First-principles data

r²SCAN predicts that the Zr-Ni-Cu compound Zr3Ni2Cu4 (space group P-62m, hexagonal) has an average interband ε₂ between 800 and 2500 nm of 51. r²SCAN predicts that Zr2Pd9Ag (space group P4/mmm) has an average interband ε₂ between 800 and 2500 nm of 24. r²SCAN predicts that Tc3NiP4 (space group Pm) has an average interband ε₂ between 800 and 2500 nm of 21. r²SCAN gives the Nb-Co-Ni compound Nb4CoNi (space group P4/mcc, tetragonal) an average interband ε₂ between 800 and 2500 nm of 63. r2SCAN+rVV10 predicts that hafnium telluride (Hf2Te3) (space group R-3, rhombohedral) has an average interband ε₂ between 800 and 2500 nm of 19. r²SCAN predicts that the Ag-Au-Sn compound Ag4Au3Sn (space group Immm, orthorhombic) has an average interband ε₂ between 800 and 2500 nm of 37. r2SCAN+rVV10 gives yttrium silver selenide (Y2AgSe) (space group R-3m, rhombohedral) an average interband ε₂ between 800 and 2500 nm of 28. r²SCAN predicts that lutetium nickel boride (LuNiB4) (space group Pbam, orthorhombic) has an average interband ε₂ between 800 and 2500 nm of 28.